{"compound": "a-In-Zn-O (cation ratio In:Zn = 2:1)", "system": "In atom (bonded to 6 O; 3.35 Å from the defect) at interstitial H (charge -1; as H on metal; nearest metals Zn at 1.6 Å, Zn at 1.7 Å, In at 3.0 Å, Zn at 3.3 Å and In at 3.4 Å)", "method": "LAK on r2SCAN geometries", "remark": "such values missed their lab check, which had only other elements; a learned potential made the glass; usually not the lowest form at this charge", "¹¹⁵In NQCC (C_Q) [MHz]": 273}
{"compound": "InGaZnO4 (amorphous)", "system": "In atom (bonded to 6 O at 2.07 to 2.28 Å), defect-free, quenched sample 2", "method": "r2SCAN with semicore states", "remark": "such values missed their lab check, which had only other elements; a learned potential made the glass", "¹¹⁵In NQCC (C_Q) [MHz]": -171}
{"compound": "In2O3 (amorphous)", "system": "In atom (bonded to 6 O at 2.13 to 2.30 Å), defect-free, quenched sample 1", "method": "LAK on r2SCAN geometries", "remark": "such values missed their lab check, which had only other elements; a learned potential made the glass", "¹¹⁵In NQCC (C_Q) [MHz]": 104}
{"compound": "amorphous oxide with a metal composition of In:Ga:Zn = 4:2:3", "system": "In atom (with a share of the trapped electrons; neighbours O at 2.11, 2.13, 2.14, 2.22 and 2.39 Å; nearest metal In at 2.99 Å; 2.27 Å from the defect) at an O vacancy (charge 0; the missing O was bonded to 3 In and 1 Zn; nearest metals In at 1.9 Å, In at 2.2 Å, Zn at 2.3 Å, In at 2.3 Å and Zn at 3.2 Å)", "method": "LAK on r2SCAN geometries", "remark": "such values missed their lab check, which had only other elements; a learned potential made the glass; it may ionize in a larger cell; the sign means little, as η is near 1", "¹¹⁵In NQCC (C_Q) [MHz]": 103, "quadrupole asymmetry parameter η": 0.70}
{"compound": "amorphous oxide with a metal composition of In:Ga:Zn = 2:1:1", "system": "In atom (bonded to 5 O at 2.07 to 2.32 Å) (the lower in coupling of 2 such), defect-free, quenched sample 7", "method": "DFT-r2SCAN", "remark": "such values missed their lab check, which had only other elements; a learned potential made the glass; the sign means little, as η is near 1", "¹¹⁵In NQCC (C_Q) [MHz]": -169, "quadrupole asymmetry parameter η": 0.93}
{"compound": "amorphous oxide with a metal composition of In:Ga:Zn = 1:3:2", "system": "In atom (bonded to 5 O at 2.06 to 2.22 Å), defect-free, quenched sample 7", "method": "LAK on r2SCAN geometries", "remark": "such values missed their lab check, which had only other elements; a learned potential made the glass", "¹¹⁵In NQCC (C_Q) [MHz]": -93}
{"compound": "amorphous In-Ga-Zn oxide (In:Ga:Zn = 3:1:2)", "system": "In atom (bonded to 6 O at 2.08 to 2.36 Å), defect-free, quenched sample 6", "method": "LAK on r2SCAN geometries", "remark": "such values missed their lab check, which had only other elements; a learned potential made the glass", "¹¹⁵In NQCC (C_Q) [MHz]": 202}
{"compound": "amorphous oxide with a metal composition of In:Ga:Zn = 5:1:6", "system": "In atom (bonded to 5 O; to 6 O without the defect; 3.35 Å from the defect) at an O vacancy (charge +2; the missing O was bonded to 2 In and 1 Ga; nearest metals In at 2.2 Å, Ga at 2.5 Å, Zn at 3.2 Å, Zn at 3.3 Å and In at 3.3 Å)", "method": "DFT-r2SCAN", "remark": "such values missed their lab check, which had only other elements; a learned potential made the glass; includes a lasting rearrangement of the glass", "¹¹⁵In NQCC (C_Q) [MHz]": -267, "quadrupole asymmetry parameter η": 0.59}
{"compound": "amorphous oxide with a metal composition of In:Ga:Zn = 2:2:1", "system": "In atom (bonded to 5 O and 1 H; to 5 O without the defect; 2.30 Å from the defect) at interstitial H (charge -1; as H on metal; nearest metals Zn at 1.6 Å, In at 2.3 Å, In at 2.6 Å, Ga at 3.4 Å and In at 3.6 Å)", "method": "DFT-r2SCAN", "remark": "such values missed their lab check, which had only other elements; a learned potential made the glass; usually not the lowest form at this charge", "¹¹⁵In NQCC (C_Q) [MHz]": -205, "quadrupole asymmetry parameter η": 0.65}
{"compound": "amorphous In-Ga oxide (In:Ga = 1:1)", "system": "In atom (with a share of the trapped electrons; neighbours O at 2.10, 2.17, 2.40 and 2.64 Å; nearest metal In at 3.02 Å; 4.35 Å from the defect) at interstitial H (charge -1; as a hydroxyl; nearest metals Ga at 2.4 Å, Ga at 2.4 Å, Ga at 2.6 Å, In at 2.9 Å and In at 3.1 Å)", "method": "LAK on r2SCAN geometries", "remark": "such values missed their lab check, which had only other elements; a learned potential made the glass; it may ionize in a larger cell; metals trap two of the electrons, and in HSE06 such forms are almost never as stable as charge +1; includes a lasting rearrangement of the glass", "¹¹⁵In NQCC (C_Q) [MHz]": 287, "quadrupole asymmetry parameter η": 0.51}
{"compound": "a-In-Ga-O (cation ratio In:Ga = 3:1)", "system": "In atom (bonded to 6 O; 3.64 Å from the defect) at an O vacancy (charge +2; the missing O was bonded to 3 In and 1 Ga; nearest metals Ga at 1.9 Å, In at 2.3 Å, In at 2.5 Å, In at 2.5 Å and In at 3.4 Å)", "method": "HSE06 on r2SCAN geometries", "remark": "such values missed their lab check, which had only other elements; a learned potential made the glass; includes a lasting rearrangement of the glass", "¹¹⁵In NQCC (C_Q) [MHz]": 71}
{"compound": "amorphous In-Ga oxide (In:Ga = 2:1)", "system": "In atom (bonded to 6 O and 1 H; to 6 O without the defect; 2.30 Å from the defect) at an O vacancy holding two H (charge 0; as two H on metals; the missing O was bonded to 4 In; nearest metals In at 2.1 Å, In at 2.2 Å, In at 2.6 Å, In at 2.6 Å and In at 3.5 Å)", "method": "HSE06 on r2SCAN geometries", "remark": "such values missed their lab check, which had only other elements; a learned potential made the glass", "¹¹⁵In NQCC (C_Q) [MHz]": -280}
{"compound": "a-In-Zn-O (cation ratio In:Zn = 1:1)", "system": "In atom (bonded to 6 O; 3.96 Å from the defect) at an O vacancy (charge 0; the missing O was bonded to 2 In and 1 Zn; nearest metals In at 1.7 Å, Zn at 2.0 Å, In at 2.2 Å, In at 3.1 Å and Zn at 3.8 Å)", "method": "DFT-r2SCAN", "remark": "such values missed their lab check, which had only other elements; a learned potential made the glass", "¹¹⁵In NQCC (C_Q) [MHz]": 41, "quadrupole asymmetry parameter η": 0.55}
{"compound": "amorphous oxide with a metal composition of In:Ga:Zn = 5:1:3", "system": "In atom (bonded to 5 O at 2.08 to 2.24 Å) (the higher in coupling of 2 such), defect-free, quenched sample 2", "method": "HSE06 on r2SCAN geometries", "remark": "such values missed their lab check, which had only other elements; a learned potential made the glass", "¹¹⁵In NQCC (C_Q) [MHz]": -197}
{"compound": "amorphous oxide with a metal composition of In:Ga:Zn = 2:1:2", "system": "In atom (bonded to 6 O; 3.50 Å from the defect) at interstitial H (charge -1; as H on metal; nearest metals Zn at 1.6 Å, Ga at 1.8 Å, In at 3.0 Å, Zn at 3.5 Å and In at 3.5 Å)", "method": "DFT-r2SCAN", "remark": "such values missed their lab check, which had only other elements; a learned potential made the glass; usually not the lowest form at this charge; includes a lasting rearrangement of the glass", "¹¹⁵In NQCC (C_Q) [MHz]": -129, "quadrupole asymmetry parameter η": 0.69}
{"compound": "amorphous In-Ga-Zn oxide (In:Ga:Zn = 1:2:1)", "system": "In atom (bonded to 6 O; 3.58 Å from the defect) at an O vacancy holding two H (charge 0; as two H on metals; the missing O was bonded to 1 Ga and 3 Zn; nearest metals Zn at 1.7 Å, Zn at 1.9 Å, Zn at 1.9 Å, Ga at 2.4 Å and In at 3.5 Å)", "method": "DFT-r2SCAN", "remark": "such values missed their lab check, which had only other elements; a learned potential made the glass; includes a lasting rearrangement of the glass; the sign means little, as η is near 1", "¹¹⁵In NQCC (C_Q) [MHz]": 204, "quadrupole asymmetry parameter η": 0.90}